- phosphosilicate glass (PSG) with P:Si = 1:8 (Si32P4O74 model), reaction Si-O + H2S → Si-SH + H-O of one molecule with one Si-O bond, a single typical 1.61 Å bond between the attacked Si (bound to 4 O) and the leaving O (bound to 2 Si, bond angle 158°): PBE0-D3(BJ) on r2SCAN+rVV10 geometries (remark: not checked against measurements; the glass is a bond-switching model) energy of the pre-reaction complex relative to the gas-phase molecule and the bare glass -0.24 eV
- amorphous In-Ga-Zn oxide (In:Ga:Zn = 2:3:1), H atom (neighbours Ga at 1.68 Å (which has 4 O), In at 2.00 Å (5 O); nearest O at 2.42 and 2.44 Å) at an O vacancy with one H 5.5 Å away (charge +1; as H on metal; the missing O was bonded to 1 In and 2 Ga; the metals nearest to the vacant site are Ga at 1.8 Å, Ga at 2.1 Å, In at 2.3 Å, Ga at 2.8 Å and Ga at 3.3 Å): LAK on r2SCAN geometries (remark: such values missed their lab check, which had only other elements; a learned potential made the glass) ²H C_Q 0.053 MHz, EFG asymmetry parameter η 0.68
- gas-phase reaction Ta(OH)2I3 + H2O → Ta(OH)3I2 + HI: transition-state theory with Eckart tunneling on ωB97M-V//ωB97X-D3(BJ) (remark: this method missed its lab check on rates; overstated, as the saddle lies below the reactants) high-pressure-limit log₁₀(reaction efficiency per collision) at 100 °C -3.8, high-pressure-limit log₁₀(reaction efficiency per collision) at 200 °C -4.1, high-pressure-limit log₁₀(reaction efficiency per collision) at 300 °C -4.3, high-pressure-limit log₁₀(reaction efficiency per collision) at 400 °C -4.4
- silicon-rich a-SiN:H ([H] = 13 at.%, cell composition Si52N56H16), reaction Si-H + H2 → Si-H + H2 of one molecule with one Si-H bond, one representative bond, length 1.48 Å, reacting Si center with 1 H and 3 N neighbors, departing H with 1 Si: rev-vdW-DF2 on r2SCAN+rVV10 geometries (remark: the same calculation in r2SCAN+rVV10 missed its lab check on reaction energies; the glass is a bond-switching model; an exchange, so it measures only a rearrangement of the glass) E_products − E_reactants (free molecule and empty glass as reactants, byproduct removed to the gas phase) 0.00 eV
- pristine Mo(110), band of the C-H stretch of CH bonded to two C and two Mo (4 modes per cell) at the reacting site before the step C5H5* + H* → CpH (earlier: CpH dissociates at a bond to H), simulation cell of 1.1 nm²: PBEsol (remark: not checked against measurements) IR intensity per cell with the field normal to the surface 0.7 km/mol
- baddeleyite-type HfO2, Cu_{i}–S_{O}, defect charge -1, O site with CN = 3, host d(O–Hf) = 2.04–2.14 Å: r2SCAN (remark: such values missed their lab check, which had only other elements; the frozen core may make Hf's shifts 10 to 20% too large) initial-state Hf 4f ΔBE referenced to the defect-free host (1 atom, distance to defect center 2.2 Å, algebraic minimum over 2 nonequivalent sites at that distance) -0.80 eV, initial-state Hf 4f core-level shift (CLS, binding-energy scale) from pristine bulk for one atom in the shell 2.2 Å from the defect center, higher in value of the shell's 2 site classes -0.18 eV, ΔE_B(Hf 4f) w.r.t. perfect bulk (initial-state approx., 1 atom, 2.4 Å from defect center) 0.03 eV, ΔE_B(Hf 4f) w.r.t. perfect bulk (initial-state approx., 1 atom, 3.5 Å from defect center) -0.31 eV, ΔE_B(Hf 4f) w.r.t. perfect bulk (initial-state approx., 1 atom, 3.6 Å from defect center) -0.34 eV, ΔE_B(Hf 4f) w.r.t. perfect bulk (initial-state approx., 1 atom, 3.8 Å from defect center) -0.09 eV
- electron-impact cracking of FeH(CO)3 gas to Fe(CO)3⁺ + H + 2e⁻: CCSD(T)//ωB97X-D3(BJ) (remark: not checked against measurements; some of this molecule's thresholds have a large triples correction) thermochemical threshold at 0 K 9.88 eV
- glassy Ga2O3, O atom (of a hydroxyl; neighbours Ga at 1.90 Å (which has 5 O), Ga at 2.04 Å (6 O); H at 1.000 Å; 1.0 Å from the defect) at interstitial H (charge -1; as a hydroxyl; nearest metals Ga at 2.4 Å, Ga at 2.4 Å, Ga at 2.6 Å, Ga at 2.6 Å and Ga at 2.6 Å): LAK ΔSCF on r2SCAN geometries (remark: a learned potential made the glass; metals trap two of the electrons; includes a lasting rearrangement of the glass; without the cell's charged background, about 0.2 eV higher per unit of positive charge) ΔBE(O 1s) relative to the O mean in the defect-free film 0.35 eV
- polar orthorhombic (Pca21) ZrO2 with La on 6.25% of the cation sites and Nb on 6.25% of the cation sites, lattice-matched to the polar phase's (001) plane under 0% biaxial strain, own minimum-energy orientation, cation disorder from a single Zr28La2Nb2O64 SQS: LDA (remark: not checked against measurements) min(a_pc, b_pc, c_pc) 5.052 Å, intermediate pseudocubic lattice constant 5.065 Å, longest edge of the pseudocubic cell 5.231 Å
- K-doped perovskite SrHfO3 with 1 V_O (2 K_Sr per 8 f.u.), most stable of the arrangements considered, mechanically free, symmetry Pm, pseudocubic a, b, c from shortest to longest: LDA (remark: not checked against measurements) lattice parameter along the a axis 4.044 Å, lattice parameter b 4.050 Å, unit-cell dimension c 4.051 Å, V_f.u. 66.35 Å³, average bond angle at the anions bridging octahedra 160.2 degrees, largest deviation of α, β or γ from 90° 0.2 degrees
- thermal ALD of NiAl on Al-terminated NiAl(100) from Ni(Me-amd)2, then Al(CH3CH(CH2)CH3)3, doses: 10 Pa for 2 s then 100 Pa for 10 s, with 5 s purges, Me-amd: N,N'-dimethylacetamidinate: a mean-field microkinetic model on RPBE//rev-vdW-DF2 (worse than guessing on published processes) (remark: this model missed its lab check; growth from the precursor alone may be false; the precursor already loosens a ligand as it lands; the model has no sink for the precursor's carbon, so any that stays limits growth; saturation is unsure, as dense layers rebuild the surface; unlimited, CVD-like growth from an endless supply of gas, off the film's composition, with solid C favoured; not yet steady) net Al loading per cycle at T = 300 °C 0.045 atoms/nm², net Ni loading per cycle at T = 300 °C 3300 atoms/nm²
- ordered Hf0.5Zr0.5O2 (space group Pc), Ta_{Hf}–Sr_{Hf}, chemically ordered alloy, most stable configuration at every charge state: r2SCAN (remark: not checked against measurements) trace of the relaxation volume tensor for q = -2, E_F at the VBM 13.6 Å³, relaxation volume ΔV_rel of the -2 charge state, Fermi energy at the conduction band edge 9.4 Å³
- AlN (hexagonal, P63mc) with 2.78% Si occupancy on the Al site (1.3×10²¹ cm⁻³), periodic array of neutral dopants, at the undoped r2SCAN lattice, a competing form, site symmetry 3m: r2SCAN (remark: not checked against measurements) energy relative to the preferred form with site symmetry m 0.15 eV, average distance from Si to its nearest neighbors 1.783 Å, length of the shortest bond to silicon 1.782 Å, length of the longest bond between silicon and its nearest neighbours 1.785 Å, displacement of the Si atom from its ideal lattice site 0.01 Å
- transition state of the gas-phase reaction MoH2Cp2 + Si(OH)(NH2)3 → MoH2(OSi(NH2)3)Cp + CpH, singlet path; second reactant: a molecular model of a silanol on nitride; surface modeled: silicon nitride: ωB97X-D3(BJ) (remark: another of the model's groups binds in the highest saddle, which may lie too low) H–C Mayer bond order (forming bond) 0.48
- short-circuited Mo(110)/wurtzite Al0.67Sc0.33N(0001)/Mo(110) capacitor, 8 cation planes thick, ordered alloy with zigzag chains of the rarer cation, bcc Mo strained to fit the film, single domain, with In in place of all the outermost cations at its top interface, polarized toward the top interface: PBEsol on r2SCAN+rVV10 geometries (remark: the same calculation in HSE06 missed its lab check; an interface reacted) electron Schottky barrier height with polarization pointing away from the interface 0.65 eV, electron Schottky barrier height with polarization pointing toward the interface 0.86 eV, hole barrier Φ_h at the interface with negative bound polarization charge 2.10 eV, depth of the valence-band maximum below the electrode Fermi level (P toward the interface) 1.89 eV
- bare θ-TaN(0001), ending in Ta, ordered monolayer of the carboxylic acid C13H26O2 (R-COOH → RCOO* + ½ H2, R = dodecyl), 3.84 molecules per nm², 2 per cell: optB88-vdW on rev-vdW-DF2 geometries (remark: not checked against measurements; noisy by about 0.05 eV) surface work function prior to functionalisation 5.26 eV
- OH-terminated α-cristobalite SiO2(101) bearing 4.9 single Si–OH groups per square nanometer, O atom (in C4H11O2Si; bonded to C and Si; accepting an H bond from O) of the adsorbed product of the step O-Si(nPr)(OMe)2* + H2O → O-Si(nPr)(OH)(OMe)* + MeOH (earlier: Si(nPr)(OMe)3 binds at O-H and loses OMe as MeOH), coverage = 0.61/nm2: HSE06 ΔSCF on r2SCAN+rVV10 geometries (remark: not checked against measurements; the product may have lower forms) core-level O 1s binding-energy shift (relative to O bonded to C and Si in gaseous Si(nPr)(OMe)3) 0.32 eV
- diffusion of the Al self-interstitial along the coincidence interface of IrAl(110) with Ta-terminated WC-type TaN(0001), matched at 9:16 surface cells, rotated by 5.9°, TaN strained by -0.4% and -4.2%: PBEsol (remark: the same calculation in r2SCAN missed its lab check; an idealized interface) migration barrier in the easiest direction minus the bulk's, plus the segregation energy -2.49 eV
- amorphous indium gallium oxide with an atomic In:Ga ratio of 2:1, Ga atom (with a share of the trapped electrons; neighbours O at 1.83, 1.88 and 1.90 Å; nearest metal In at 2.95 Å; 2.68 Å from the defect) at an O vacancy holding one H (charge -1; as H on metal; the missing O was bonded to 4 In; nearest metals In at 2.1 Å, In at 2.2 Å, In at 2.3 Å, In at 2.4 Å and Ga at 2.7 Å): r2SCAN (remark: a learned potential made the glass; it may ionize in a larger cell; metals trap two of the electrons, and in HSE06 such forms are almost never as stable as charge +1) defect-induced increase in the s-electron population of the atom's sphere 0.08
- Ti on Hf's site in a stack of amorphous HfO2 between Ru(0001) electrodes, 2.8 Å from the electrode's outer plane at interface 1, at a site bonded to 5 O + 3 Ru, 10.5×10¹³ per cm²: LAK (remark: one site in one model) electrons donated by the defect to the electrode (Bader) -0.10, Bader partial charge of Ti 2.09 e
- C (space group Fd-3m), Al on C's site next to interstitial C, charge -2, Cs symmetry: r2SCAN (remark: the defect has a further local mode, which wasn't calculated) length of the defect's shortest C-C bond 1.322 Å, total spin moment m_spin 1 μB
- zinc-blende BP, point defect Ba_{B}, dopant-favourable growth limit, (Δμ_Ba, Δμ_B) = (-1.81, -0.28) eV with respect to the elements: r2SCAN with HSE06 band edges (remark: not converged with the cell's size; not checked against measurements) formation energy (charge +1, Fermi level at VBM) 10.20 eV, formation energy (charge 0, Fermi level at VBM) 10.76 eV, formation energy (charge -1, Fermi level at VBM) 11.99 eV, formation energy for E_F in the middle of the band gap 10.76 eV
- bare Al(111), Cl atom (bonded to Si) of intact adsorbed SiHCl3, coverage 0.91 per nm²: PBEsol ΔSCF on r2SCAN+rVV10 geometries (remark: not checked against measurements; partly dissociated, with a bond stretched by over 18%; at best metastable, as a reacted form is lower; a charge-transfer final state, so the main line may lie higher) Cl 2p3/2 binding energy shift relative to Cl bonded to Si in gas-phase SiHCl3 (work function of the adsorbate-free surface added) -3.30 eV
- hydrated F⁻ cleaving the SiH2-SiH2 Si-Si bond of ring SiH2(SiH2)5, a cluster model of amorphous silicon, 3 additional explicit H₂O, etchant at 1 mol L⁻¹, alternative pathway (associative) rather than the lowest found: LC-ωPBE-D3(BJ)/SMD//B3LYP-D4 (remark: this method missed its lab check; rough, as a constrained structure stands in for a saddle) Δ‡G at 25 °C (greatest increase from the reactants or any preceding local minimum) 116.0 kJ/mol
- interstitial O near the GeO2/Ge(001) interface, depth 1.2 Å in Ge (interface 1), bonded to 2 Ge in charge state 0 and to 2 Ge in charge state -2: r2SCAN (remark: one site in one model; shallow levels aren't counted) charge state of lowest formation energy over the whole Ge band gap 0.00 e
- wurtzite GaN (space group P6_3mc), Cd_{Ga}–Ca_{Ga}, charge -1, spin 1/2, about Cs symmetry, nucleus: Cd with 4 N at 2.15 to 2.18 Å, part of the defect, 2.18 Å from the atom with the most spin: HSE06 Voronoi atomic spin population ρ 0.016 electrons, s-projected spin magnetization within the atom's PAW sphere -0.007 electrons, d-projected spin magnetization within the atom's PAW sphere 0.025 electrons, f component of the site's PAW-sphere spin magnetisation 0.002 electrons
- 3C-SiC (F-43m) with V on 1.56% of the Si sites (7.6×10²⁰ cm⁻³), periodic array of neutral dopants, at the undoped r2SCAN lattice, site symmetry -42m, no spin-orbit coupling: TASK on r2SCAN geometries (remark: not checked against measurements; another form is close in energy, and other methods may prefer it) computed average position of the spin-majority impurity-derived gap band with respect to the valence band top 1.36 eV, computed energy of the in-gap impurity band bottom in the majority-spin channel with respect to the valence band edge 1.29 eV, computed upper limit of the majority-spin band of impurity gap states above the valence-band maximum (VBM) 1.41 eV, majority-spin in-gap impurity band (IB) filling factor 100 %, in-gap IB weight on V (majority spin, ↑) 82 %, total projected weight on V's neighbors of the in-gap impurity states in the majority spin channel 4 %
- amorphous In-Zn oxide (In:Zn = 1:5), Zn atom (bonded to 3 O; to 4 O without the defect; 3.87 Å from the defect) at an O vacancy (charge +2; the missing O was bonded to 1 In and 3 Zn; nearest metals Zn at 2.0 Å, Zn at 2.2 Å, Zn at 2.5 Å, In at 2.6 Å and In at 3.3 Å): HSE06 on r2SCAN geometries (remark: such values missed their lab check; a learned potential made the glass) ⁶⁷Zn quadrupolar coupling constant C_Q 56.2 MHz
- amorphous Ga-Zn oxide (Ga:Zn = 1:5), O atom (bonded to 4 Zn; 3.80 Å from the defect) at an O vacancy holding one H (charge -1; as H on metal; the missing O was bonded to 5 Zn; nearest metals Zn at 2.0 Å, Zn at 2.0 Å, Zn at 2.2 Å, Zn at 2.4 Å and Zn at 2.5 Å): r2SCAN (remark: such values missed their lab check; a learned potential made the glass; it may ionize in a larger cell; metals trap two of the electrons, and in HSE06 such forms are almost never as stable as charge +1) oxygen-17 quadrupolar coupling C_Q -2.62 MHz, EFG asymmetry parameter η 0.40
- TiSi2 (space group Cmcm), point defect Fe_{i}: PBEsol on r2SCAN geometries (remark: not checked against measurements) dissolution energy of Fe, referenced to bulk Fe -0.03 eV
- a-InGaZnO4 (6.9 OH/nm²), band of the bend of OH bonded to two Zn (the higher in wavenumber of 2 such; one mode per cell) at the reacting site before the step O-H* + Si(OEt)4 → O-Si(OEt)3* + EtOH, simulation cell of 1.2 nm²: PBEsol (remark: such values missed their lab check in r2SCAN+rVV10; one small patch, and a learned potential made the glass) harmonic vibrational frequency 695 1/cm
- gaseous TaF5(OMe2), name: (dimethyl ether)pentafluorotantalum: G0W0@ωB97X-D3(BJ)//ωB97X-D3(BJ) (remark: not checked against measurements) negative of the energy of occupied level 7 relative to vacuum, counted from the highest, degenerate levels grouped 15.2 eV, negative of the energy of occupied level 8 relative to vacuum, counted from the highest, degenerate levels grouped 15.4 eV, negative of the energy of occupied level 9 relative to vacuum, counted from the highest, degenerate levels grouped 15.7 eV, negative of the energy of occupied level 10 relative to vacuum, counted from the highest, degenerate levels grouped 16.5 eV, negative of the energy of occupied level 11 relative to vacuum, counted from the highest, degenerate levels grouped 17.1 eV, negative of the energy of occupied level 12 relative to vacuum, counted from the highest, degenerate levels grouped 18.0 eV